| formula | space group | measured | theory | result |
|---|---|---|---|---|
| PtCoSi4 | R-3m | - | DFT (r2SCAN) | mass density 7.163 g/cc; average nearest-neighbor distance 2.322 Å; unit-cell parameter a 3.879 Å; unit cell dimension c 39.12 Å; mean Pt-site bond distance (CN = 8) 2.476 Å |
| KNaNpCl6 | Cm, monoclinic | - | DFT (PBEsol) | mass density 3.204 g/cc; average nearest-neighbor distance 2.658 Å; unit-cell parameter a 12.30 Å; length of lattice vector b 7.292 Å; unit cell dimension c 7.079 Å; conventional unit cell angle β 123.3 ° |
| Zn3V2O8 | C2/m | Zn3V2O8 (Cmce): density = 5000 kg/m³ | hybrid DFT (HSE06) | mass density 4.325 g/cc; average nearest-neighbor distance 1.757 Å; unit-cell parameter a 10.63 Å; length of lattice vector b 5.737 Å; unit cell dimension c 5.400 Å; conventional unit cell angle β 96.36 ° |
| CsNa2P | R3m, rhombohedral | - | hybrid DFT (HSE06) | mass density 2.497 g/cc; average nearest-neighbor distance 3.041 Å; unit-cell parameter a 4.986 Å; unit cell dimension c 19.45 Å; mean P-site bond distance (CN = 6) 2.923 Å |